Simulation summary

| crystal | symmetry | functional | refractive index at 589 nm for light polarized along a | refractive index n along [010] at λ = 589 nm | n (E ∥ c, λ = 589 nm) |
|---|---|---|---|---|---|
| PdSm2O4 | Cmce, #64 | r2SCAN shifted to the HSE06 gap | 2.10 | 2.91 | 2.91 |